DFT results

PBEsol run on wurtzite-type AlN with zinc substituted on 25% and hafnium on 25% of the cation sites, 0 GPa, one Al24Zn12Hf12N48 quasirandom supercell, spatially uniform +P to −P switching through P6_3/mmc (remark: not checked against measurements) finished: energy barrier for polarization reversal = 90.1 meV per formula unit, total energy change on polarization reversal with the dopant configuration frozen = -6.8 meV per formula unit, spontaneous polarisation along c, taken as half the switched charge = 109.4 μC/cm2
HSE06 on r²SCAN+rVV10 geometries run on polar orthorhombic (Pca21) HfO2 with Al on 6.25% of the cation sites and compensating vacancies on 1.56% of the O sites, (001) film at 0% biaxial strain, one quasi-random Hf30Al2O63 cell, lowest unconstrained path found for polarization reversal in 32 formula units (remark: not checked against measurements) finished: energy barrier for polarization reversal = 26.7 meV per formula unit
r²SCAN+rVV10 run on GaN (wurtzite, P6_3mc), (0001)-oriented film at +1% biaxial strain, lowest unconstrained polarization-switching path found for 48 formula units (remark: not checked against measurements) finished: energy barrier for polarization reversal = 121.4 meV per formula unit
HSE06 on r²SCAN+rVV10 geometries run on Gd/Ta co-substituted Pca2₁ ZrO2 (Gd on 12.5% of cation sites, Ta on 12.5% of cation sites), fully relaxed at zero stress, one Zr24Gd4Ta4O64 special quasirandom structure, uniform switching path that exchanges the polar and spacer layers (remark: not checked against measurements) finished: energy barrier for polarization reversal = 22.1 meV per formula unit
r²SCAN+rVV10 run on polar orthorhombic (Pca21) Hf0.5Zr0.5O2 with V on 6.25% of the cation sites and N on 3.12% of the anion sites, stress-free, one quasi-random Hf15Zr15V2O62N2 cell, uniform polarization reversal through the tetragonal structure (remark: not checked against measurements) finished: energy barrier for polarization reversal = 61.4 meV per formula unit, total energy change on polarization reversal with the dopant configuration frozen = 12.3 meV per formula unit, spontaneous polarisation along c, taken as half the switched charge = 49.6 μC/cm2
LDA run on vacancy-compensated Mg-doped Pca2₁ ZrO2, Mg on 3.12% of cation sites and vacancies on 1.56% of O sites, (001) epitaxial film, 0% biaxial strain, alloy modeled by one Zr31MgO63 SQS, polarization reversal of 32 formula units along the lowest path found without constraints (remark: not checked against measurements; the path passes a structure below both polar states) finished: energy barrier for polarization reversal = 30.1 meV per formula unit
PBEsol run on wurtzite AlN with Lu on 8.33% of the cation sites, (0001) film at -3% biaxial strain, one quasi-random Al44Lu4N48 cell, lowest unconstrained path found for polarization reversal in 48 formula units (remark: not checked against measurements) finished: energy barrier for polarization reversal = 83.0 meV per formula unit
HSE06 on r²SCAN+rVV10 geometries run on vacancy-compensated Sc-doped Pca2₁ ZrO2, Sc on 6.25% of cation sites and vacancies on 1.56% of O sites, (111) epitaxial film, +2% biaxial strain, alloy modeled by one Zr30Sc2O63 SQS, polarization reversal of 32 formula units along the lowest path found without constraints (remark: not checked against measurements) finished: energy barrier for polarization reversal = 11.4 meV per formula unit